Computed values

optB86b-vdW gives C2H3InClN [P21/m] (at 0.5 GPa) a mean electron mass of 0.08 m_e.